When neutral H in an interstitial position in W7Ta (space group P-4m2, #115) (32-atom host supercell) is calculated with DFT-r2SCAN, the largest shift of a host atom is 0.067 Å.

When FeMnAs (space group F-43m, #216) is calculated with DFT-r2SCAN (remark: doubtful), the largest spin moment on one atom is 3.532 μB. Experimentally, FeMnAs (Cu2Sb type, P4/nmm) has an ordered moment of 3.6 μB (for Mn, M(II) site, mainly Mn).

We ran DFT-r2SCAN on GeSi15 (space group R3) and found that its lattice constant a is 9.429 Å and its lattice constant c is 11.54 Å.

When ordered PdIn0.5Ga0.5 (space group P4/mmm, #123) is calculated with DFT-r2SCAN, the lattice constant a is 3.088 Å, the lattice constant c is 6.710 Å, the density is 10.31 g/cm³, the mean distance to the nearest neighbour is 2.695 Å and the shortest distance between two atoms is 2.632 Å.

We ran DFT-PBEsol on PbMg2SiP4 (space group I-4, #82) (remark: doubtful) and found that its static permittivity is 14.4.

We ran DFT-r2SCAN on neutral He in an interstitial position in Ta2Cr2C3 (space group P-1, #2) (35-atom host supercell) and found that its density of states within about 0.4 eV of the Fermi level is 0.473 states/eV per atom.

When VCrFe (space group P4/nmm) is calculated with PET-OMat-S (machine-learned potential), the energy of formation is -0.10 eV per atom.

When the (101) surface of LiYF4 (space group I41/a) (9.3 Å film) is calculated with DFT-HSE06, the mean distance to the nearest neighbour is 1.953 Å, the distance between the film's outermost nuclei is 8.853 Å and the shortest distance between two atoms is 1.817 Å.

We ran BEEF-vdW on a neutral Zr vacancy (site 1 of 3) in Zr10Si7 (space group P-31m) (34-atom cell, Si-rich) (remark: doubtful: it includes the strain energy of another functional's geometry) and found that its defect formation energy is 1.91 eV.

When a (11-20)-oriented surface of ordered In0.2Al0.8P0.6Sb0.4 (space group R3m, #160) (film 6.2 angstroms in thickness) is calculated with DFT-HSE06, the mean distance to the nearest neighbour is 2.422 Å, the distance between the film's outermost nuclei is 4.957 Å and the shortest distance between two atoms is 2.310 Å.

We ran DFT-PBEsol on a (010)-oriented surface of ordered Cd0.2Hg0.8Se0.2Te0.8 (space group Imm2, #44) (film 9.1 angstroms in thickness) and found that its ionization potential is 5.00 eV.

When a (11-20)-oriented surface of ordered Cs0.8K0.2H (space group R-3m, #166) (film 8.6 angstroms in thickness) is calculated with DFT (LDA), the surface energy is 0.32 J/m².

When Re on the Mo site in MoTaSi (space group P-62m, #189) (1 of 9 replaced) is calculated with DFT-PBEsol, the density of states within about 0.4 eV of the Fermi level is 0.330 states/eV per atom.

When ordered Mg0.8Zn0.2In (space group P4/mmm, #123) is calculated with DFT-r2SCAN, the volume is 22.1 Å³ per atom.

When PtTlAsO6 (space group P312, #149) is calculated with DFT-HSE06, the volume is 11.6 Å³ per atom.

When KGeVCl6 (space group P312, #149) is calculated with DFT-PBEsol, the shear modulus (Hill average) is 7.46 GPa, the Young's modulus (Hill average) is 19.61 GPa, the elastic constant C11 is 39.63 GPa, the elastic constant C12 is 22.26 GPa, the elastic constant C13 is 11.03 GPa and the elastic constant C33 is 15.76 GPa.

We ran DFT-PBEsol on a (100)-oriented surface of CrRbCl3 (space group C2/c, #15) (film 12.0 angstroms in thickness) (remark: not the ground state) and found that its electron affinity is 2.97 eV.

When Pd on the Co site in AlCoMn2 (space group F-43m, #216) (1 of 8 replaced) is calculated with LC-ωPBE, the computed gap between filled and empty levels is 0.000 eV.

When a neutral missing In atom (site 6 of 7) in In7As3Sb4 (space group Cm, #8) (42-atom host supercell) is calculated with DFT (LDA), the computed gap between filled and empty levels is 0.000 eV.

We ran PBE0 on ZnSr3Hg4O8 (space group R-3m, #166) and found that its computed band gap is 4.22 eV.

When a (110)-oriented surface of CuNiYMg (space group F-43m, #216) (film 6.9 angstroms in thickness) is calculated with DFT-PBEsol, the density of states within about 0.2 eV of the Fermi level is 0.686 states/eV per atom.

When a (110)-oriented surface of In5Y4Ba (space group P4/mmm, #123) (film 8.0 angstroms in thickness) is calculated with r2SCAN+SOC (remark: doubtful: it includes the strain energy of another functional's geometry), the surface energy is 0.81 J/m².

We ran HISS on the (100) surface of HfGeO4 (space group P-421m) (9.2 Å film) and found that its ionization potential is 9.21 eV.

We ran DFT-HSE06 on a neutral missing Pd atom (next to 2 Au, 8 Pd and 2 Zn) in ZnAuPd6 (space group P4/mmm, #123) (32-atom host supercell) and found that its density of states within about 0.4 eV of the Fermi level is 0.535 states/eV per atom.

We ran WC on Nb2HfSi2 (space group P4/mbm, #127) and found that its computed band gap is 0.00 eV.

We ran DFT-PBEsol on a (0001) film of NbRu3 (about 9 Å thick, with Pt for the outermost Ru) and found that its mean distance to the nearest neighbour is 2.650 Å, its height between the outermost atoms is 6.630 Å and its distance from a replaced site to the nearest atom of the rest of the film is 2.739 Å.

When a sheet of PtTeSe4 (space group P-1, #2) (thickness 1 layer) is calculated with DFT (LDA), the computed smallest direct gap is 0.652 eV.

When a neutral F interstitial in CdZnGeO4 (space group Cm) (28-atom cell) is calculated with DFT-r2SCAN, the net spin moment of the cell is 1 μB and the largest spin moment on one atom is 0.139 μB.

We ran SOGGA on AlCuPt2 (space group I4/mmm, #139) and found that its energy of formation is -0.71 eV per atom.

When Ti2VGe2 (space group P4/mbm) is calculated with DFT-HSE06, the density of states within about 0.4 eV of the Fermi level is 0.429 states/eV per atom.

When a (010)-oriented surface of Al4CuPdCa2 (space group Amm2, #38) (film 8.3 angstroms in thickness) is calculated with DFT-r2SCAN, the density of states within about 0.2 eV of the Fermi level is 0.503 states/eV per atom.

We ran DFT-PBEsol on Pt3RuLa2As4 (space group P-4m2, #115) and found that its density of states within about 0.4 eV of the Fermi level is 0.511 states/eV per atom.